Simulation summary

- MgHg2Cd2Te5 (I-4m2), interstitial Li: the study of a defect (r²SCAN+rVV10, against HSE06's band edges) E_form (mid-gap Fermi level, growth conditions favoring the defect) 0.23 eV, formation energy of the interstitial with the Fermi level at midgap, referenced to the pure element -1.38 eV